TaWAl<sub>2</sub> in #6 by r²SCAN => electrons per atom (filled shells, Ta 5d) 4.2, band centre from the Fermi level (filled shells, Ta 5d) -2.54 eV, electrons per atom (filled shells, W 5d) 5.1, band centre from the Fermi level (filled shells, W 5d) -2.63 eV, electrons per atom (filled shells, Al 3p) 2.2, band centre from the Fermi level (filled shells, Al 3p) -4.07 eV
Bi<sub>2</sub>NiCrO<sub>6</sub> in #14 by r2SCAN+U => formation energy -1.54 eV per atom
CsPb<sub>2</sub>TiCl<sub>8</sub> in #2 by r2SCAN+U+rVV10 => field gradient Vzz (Ti) 8.06 ×10²¹ V/m², field gradient's asymmetry (Ti) 0.33, quadrupole coupling size (Ti) 48.1 MHz, highest NQR line (Ti) 10.2 MHz
NaYGeCl6 in P-31c by r2SCAN+rVV10 shifted to the HSE06 gap => refractive index at long wavelengths 1.88, electronic permittivity 3.52, refractive index at 589 nm 1.93, birefringence at long wavelengths 0.056, birefringence at 589 nm 0.065, Abbe number 24